First-principles data

a Si dangling bond (backed by three C) with As in place of the Si near the interface of nitrided SiO2 on the polar faces of 4H-SiC, 0.7 Å into the 4H-SiC from interface 1, the Si face, (0001), of 4H-SiC against nitrided SiO2
functional: TASK
remark: one site in one model; shallow levels aren't counted
most stable charge state from the VBM to the CBM of 4H-SiC: 0.00 e